DFT results

crystal & space group & case & functional & remark & result \\
\hline
HgB2SnO6 & R-3 & neutral B vacancy, 40-atom cell & HSE & - & theoretical gap between filled and empty levels 1.998 eV; net spin moment of the cell 3 μB; largest spin moment on one atom 0.866 μB \\
Ba$_{2}$TiSnO$_{6}$ & No. 225 & nitrogen-for-oxygen substitution, site fraction 1/24 & r2SCAN+D3(BJ) & - & theoretical widest gap near the Fermi level 2.473 eV \\
Ca2RuNiGe2 & P-4m2 & Fe substituting for Ru, 1 in 4 & HSE & - & density of states within about 0.4 eV of the Fermi level 0.377 states/eV per atom; spin polarisation near the Fermi level -11.23 %; net spin moment of the cell 2.684 μB; largest spin moment on one atom 3.035 μB \\
Cd$_{10}$S$_{2}$Te$_{3}$Se$_{5}$ & No. 6 & - & GGA-PBEsol & doubtful: the gap is so narrow that the bands may be inverted & electron effective mass 0.05 m_e \\